Calculated properties

rMS-RPBEl gives In_Pd in tetragonal Al6PdCa [#123] (1 of 4 replaced) a density of states within about 0.4 eV of the Fermi level of 0.250 states/eV per atom. LDA predicts that As_Al⁰ (next to 4 P) in orthorhombic Al3GaP3As [#38] (32-atom cell, chemical potentials of the pure elements) (remark: doubtful: it includes the strain energy of another functional's geometry) has a formation energy of 2.58 eV. SOGGA predicts that monoclinic SnIn3Ag10Sb2 [#6] has a density of states within about 0.4 eV of the Fermi level of 0.331 states/eV per atom. MACE-MPA-0 (machine-learned potential) predicts that orthorhombic Ga4Cu2EuBa [#38] has a transverse speed of sound in a polycrystal of 1.660 km/s and an elastic Debye temperature of 197.7 K. GGA-PBEsol predicts that Mg_Ag (next to 9 Ag and 3 Ru) in trigonal Ag2CoRu [#164] (dopant: Mg, 25%) has a density of states within about 0.4 eV of the Fermi level of 0.958 states/eV per atom, a spin polarisation near the Fermi level of -22.07 %, a net spin moment of the cell of 3.849 μB and a largest spin moment on one atom of 1.754 μB. MACE-MPA-0 (machine-learned potential) gives orthorhombic Bi2CoSc3Zr2Hf [#38] a volume of 22.0 Å³ per atom. r²SCAN predicts that orthorhombic Zn6RuIrLa8 [#65] has a calculated band gap of 0.00 eV. GGA-PBEsol gives the (11-20) surface of Y2SSeH2 [P-3m1] (9.4 Å film) an ionization energy of 4.76 eV. HSE06 predicts that monoclinic AlGaS2Se(010) surface [#8] (7.5-Å-thick slab) has a surface energy of 0.34 J/m². HSE06 predicts that Ta_V (site 4 of 5) in orthorhombic AuV12Si3 [#47] (1 of 24 replaced) (remark: doubtful: it includes the strain energy of another functional's geometry) has a substitution energy of 0.38 eV. r²SCAN predicts that Vac_Pt⁰ (12-fold site) in monoclinic Pt3LaB [#6] (supercell size: 30 atoms) has a density of states within about 0.4 eV of the Fermi level of 0.236 states/eV per atom. HSE06 predicts that orthorhombic Hf6TeS [#23] has a volume of 20.6 Å³ per atom. GGA-PBEsol predicts that monoclinic HgFeO(100) surface [#12] (4.3-Å-thick slab) has a mean distance to the nearest neighbour of 2.157 Å, a distance between the film's outermost nuclei of 2.570 Å and a shortest distance between two atoms of 1.816 Å. r2SCAN+rVV10 gives Pt_Co in tetragonal ZnNi2Co [#139] (1 of 8 replaced) a substitution energy of -0.46 eV. SOGGA gives W substituting for Ta in Na2LiTaS4 [P-42m] (1 in 4) a net spin moment of the cell of 1.001 μB and a largest spin moment on one atom of 0.589 μB. GGA-PBEsol predicts that Fe_Ni in tetragonal Al4NiRu3 [#139] (1 of 4 replaced) has a substitution energy of 0.95 eV. GGA-PBEsol predicts that anticotunnite magnesium silicide(001) surface (12.0-Å-thick slab) has a surface energy of 0.85 J/m². PET-OMat-S (machine-learned potential) predicts that PtCu2Ni4 [P-1] has a bulk modulus of 188 GPa. AM05 predicts that Ca2Mg10AlIn2Ga [C2] (remark: doubtful: it includes the strain energy of another functional's geometry) has an energy of mixing from CaMg5InGa and CaMg5AlIn in the C2/c structure of -1.510 meV/atom. HSE06 gives tetragonal La5Se4S(110) surface [#139] (12.0-Å-thick slab) a work function of 2.29 eV. r²SCAN gives the (010) surface of Cs2CaClI3 [Immm] (9.1 Å film) an ionization energy of 5.54 eV. HSE06 gives tetragonal InBa2O3Br(100) surface [#129] (4.2-Å-thick slab) a calculated smallest direct gap of 2.882 eV. GGA-PBEsol predicts that the (11-20) surface of Zr2CS MAX phase [P63/mmc] (8.5 Å film) has a density of states within about 0.2 eV of the Fermi level of 0.471 states/eV per atom. GGA-PBEsol gives orthorhombic CuV9(010) surface [#65] (7.9-Å-thick slab) a work function of 4.67 eV.